Task: estimate the Boltzmann equation in r2SCAN, with O's mass set to 72 result for GaGeO3 (space group P-31m, no. 162) (temperature: 300, mass of: O, mass: 72.0).
Answer: wave-like tunneling fraction of the lattice thermal conductivity at room temperature from the Boltzmann transport equation in r2SCAN with the mass of one element altered 2.55 %, r2SCAN BTE 4ph share of heat-carrying phonon scattering at room temperature with mass substitution on one element 3.6 %, κ-weighted median phonon MFP at room temperature with mass substitution on one element (Boltzmann transport, r2SCAN meta-GGA) 71.2 nm, a-axis lattice thermal conductivity κ_lat at room temperature with mass substitution on one element (r2SCAN, phonon BTE) 18.38 W/(m K), b-axis lattice thermal conductivity at room temperature (BTE, r2SCAN) with the atomic mass of one element changed 18.38 W/(m K) and r²SCAN Boltzmann transport lattice thermal conductivity κ_lat along c at room temperature with an artificial mass for one element 11.67 W/(m K)

Task: estimate the Boltzmann equation in r2SCAN, with Ba's mass set to 87.6 result for Ba2La2MgZr3O12 (space group P1) (temperature: 300, mass of: Ba, mass: 87.6).
Answer: wave-like tunneling fraction of the lattice thermal conductivity at room temperature from the Boltzmann transport equation in r2SCAN with the mass of one element altered 28.84 %, r2SCAN BTE 4ph share of heat-carrying phonon scattering at room temperature with mass substitution on one element 10.1 %, κ-weighted median phonon MFP at room temperature with mass substitution on one element (Boltzmann transport, r2SCAN meta-GGA) 29.4 nm, a-axis lattice thermal conductivity κ_lat at room temperature with mass substitution on one element (r2SCAN, phonon BTE) 2.05 W/(m K), b-axis lattice thermal conductivity at room temperature (BTE, r2SCAN) with the atomic mass of one element changed 2.02 W/(m K) and r²SCAN Boltzmann transport lattice thermal conductivity κ_lat along c at room temperature with an artificial mass for one element 2.25 W/(m K)

Q: What does Boltzmann equation in r2SCAN, with Zn's mass set to 183.7 give for chalcopyrite-type zinc tin phosphide (temperature: 300, mass of: Zn, mass: 183.7)?
A: The wave-like tunneling fraction of the lattice thermal conductivity at room temperature from the Boltzmann transport equation in r2SCAN with the mass of one element altered is 0.66 %, the r2SCAN BTE 4ph share of heat-carrying phonon scattering at room temperature with mass substitution on one element is 8.7 %, the κ-weighted median phonon MFP at room temperature with mass substitution on one element (Boltzmann transport, r2SCAN meta-GGA) is 337.7 nm, the a-axis lattice thermal conductivity κ_lat at room temperature with mass substitution on one element (r2SCAN, phonon BTE) is 16.60 W/(m K), the b-axis lattice thermal conductivity at room temperature (BTE, r2SCAN) with the atomic mass of one element changed is 16.60 W/(m K) and the r²SCAN Boltzmann transport lattice thermal conductivity κ_lat along c at room temperature with an artificial mass for one element is 18.48 W/(m K).

Task: estimate the Boltzmann equation in r2SCAN, with Cu's mass set to 107.9 result for chalcopyrite copper aluminum disulfide (temperature: 300, mass of: Cu, mass: 107.9).
Answer: wave-like tunneling fraction of the lattice thermal conductivity at room temperature from the Boltzmann transport equation in r2SCAN with the mass of one element altered 2.09 %, r2SCAN BTE 4ph share of heat-carrying phonon scattering at room temperature with mass substitution on one element 17.4 %, κ-weighted median phonon MFP at room temperature with mass substitution on one element (Boltzmann transport, r2SCAN meta-GGA) 281.2 nm, a-axis lattice thermal conductivity κ_lat at room temperature with mass substitution on one element (r2SCAN, phonon BTE) 5.60 W/(m K), b-axis lattice thermal conductivity at room temperature (BTE, r2SCAN) with the atomic mass of one element changed 5.60 W/(m K) and r²SCAN Boltzmann transport lattice thermal conductivity κ_lat along c at room temperature with an artificial mass for one element 6.01 W/(m K)

Q: What does Boltzmann equation in r2SCAN, with Hg's mass set to 112.4 give for CdHgMg2Se4 (space group I-42m, no. 121) (temperature: 300, mass of: Hg, mass: 112.4)?
A: The wave-like tunneling fraction of the lattice thermal conductivity at room temperature from the Boltzmann transport equation in r2SCAN with the mass of one element altered is 3.73 %, the r2SCAN BTE 4ph share of heat-carrying phonon scattering at room temperature with mass substitution on one element is 27.8 %, the κ-weighted median phonon MFP at room temperature with mass substitution on one element (Boltzmann transport, r2SCAN meta-GGA) is 37.5 nm, the a-axis lattice thermal conductivity κ_lat at room temperature with mass substitution on one element (r2SCAN, phonon BTE) is 3.24 W/(m K), the b-axis lattice thermal conductivity at room temperature (BTE, r2SCAN) with the atomic mass of one element changed is 3.24 W/(m K) and the r²SCAN Boltzmann transport lattice thermal conductivity κ_lat along c at room temperature with an artificial mass for one element is 2.16 W/(m K).